{"formula": "Al4InCo", "sg": "No. 6", "xc": "PBEsol+DMFT", "calculated bandgap [eV]": 0.00}
{"formula": "Ni5PdB2", "sg": "No. 71", "xc": "PBEsol", "average DOS within approximately ±0.2 eV of the Fermi level [states/eV per atom]": 0.561, "shear modulus (VRH average) [GPa]": 71.29, "Young's modulus (Voigt–Reuss–Hill average) [GPa]": 193.4, "Poisson's ratio (Voigt–Reuss–Hill average)": 0.357, "polycrystalline longitudinal sound velocity [km/s]": 6.055, "isotropic aggregate VS [km/s]": 2.858}
{"formula": "Mo2TiS2Se4", "sg": "No. 156", "xc": "r²SCAN+rVV10", "calculated bandgap [eV]": 0.00}
{"formula": "NiCo", "sg": "No. 51", "case": "pressure: 20 GPa", "xc": "r2SCAN", "Poisson's ratio (Voigt–Reuss–Hill average)": 0.340, "polycrystalline longitudinal sound velocity [km/s]": 6.842, "isotropic aggregate VS [km/s]": 3.373, "Debye temperature from elastic constants [K]": 525.8}
{"formula": "Pd3LiSr3", "sg": "No. 63", "case": "under +3.6% shear between [010] and [100]", "xc": "HSE06", "average DOS within approximately ±0.4 eV of the Fermi level [states/eV per atom]": 0.352, "strain energy per atom [meV per atom]": 2.253, "shearing stress (τ) [GPa]": 0.775}
{"formula": "Cd3SnSTe3", "sg": "No. 156", "case": "ε_biax = +1.6% in the (11-20) plane, all other strains zero", "xc": "SevenNet-0 (machine-learned potential)", "strain energy per atom [meV per atom]": 3.162, "⟨σ∥⟩ (tension positive) [GPa]": 0.922}
{"formula": "PtSeBr", "sg": "C2/m", "xc": "rev-vdW-DF2", "remark": "doubtful: it relaxed to a cell whose proportions differ from the given one's by over 8%", "effective mass of electrons [m_0]": 0.44}
{"formula": "GeBiSbTe4", "case": "free-standing 2D crystal", "xc": "r2SCAN", "remark": "doubtful", "EA [eV]": 4.78}
{"formula": "Zr2PtS2Se4", "sg": "P3m1", "xc": "rev-vdW-DF2", "cell volume per atom [Å³ per atom]": 22.8}
{"formula": "CdKFBrCl", "sg": "No. 1", "xc": "PBEsol", "cell volume per atom [Å³ per atom]": 26.6}
{"formula": "Zn8Au3", "sg": "No. 12", "xc": "PET-OMat-S (machine-learned potential)", "formation energy from the elements [eV per atom]": -0.16}
{"formula": "Nb2SrBa3O9", "sg": "No. 164", "case": "[11-20] axis strained uniaxially by +2.4%", "xc": "r²SCAN+rVV10", "harmonic average of the effective mass of holes over crystal directions [m_0]": 1.797, "strain energy per atom [meV per atom]": 3.932, "longitudinal stress in uniaxial tension (+) or compression (−) [GPa]": 3.477}
{"formula": "AuAg", "sg": "Pm-3m", "xc": "HSE06", "average DOS within approximately ±0.2 eV of the Fermi level [states/eV per atom]": 0.236, "Fermi-surface average of vF [10⁵ m/s]": 15.62}
{"formula": "Al3CoMn2", "sg": "No. 123", "case": "biaxially strained by +1.5% in the (001) plane", "xc": "r²SCAN-L", "calculated bandgap [eV]": 0.00}
{"formula": "Zn3HgS4", "sg": "No. 156", "xc": "r2SCAN", "cell parameter a [Å]": 3.882, "lattice constant c [Å]": 12.89, "density [g/cm3]": 5.182, "average nearest-neighbour interatomic distance [Å]": 2.353, "min. S–1NN distance [Å]": 2.314, "d_max from S to its first coordination shell [Å]": 2.522}
{"formula": "Au3Cr", "sg": "No. 221", "case": "biaxially strained by -2% in the (001) plane", "xc": "TM", "net magnetic moment μ [μB per atom]": 1.12}